Computed values

DFT-r2SCAN gives a Ho₂Pt₈B(160) slab [#38] (remark: perhaps lowered by a distortion) an E_surf of 1.59 J/m².
DFT-r2SCAN gives a TaMo₃Ga₂C₂(101̄0) slab [#156] an E_surf of 1.82 J/m².
DFT-r2SCAN predicts that a RbYO₂(101̄7) slab [#166] has an E_surf of 0.65 J/m².
DFT-r2SCAN gives a GaAlN₂(110) slab [#33] an E_surf of 2.17 J/m².
DFT-r2SCAN gives the (01-12) surface of PbTiS2 [R-3m] an E_surf of 0.41 J/m².
r2SCAN+rVV10 predicts that a PdGe₂(011) slab [#58] has an E_surf of 1.09 J/m².
DFT-r2SCAN gives the (11-22) surface of GdMn6Ge6 [P6/mmm] an E_surf of 1.42 J/m².
DFT-r2SCAN gives a NbW₄(001) slab [#12] an E_surf of 3.61 J/m².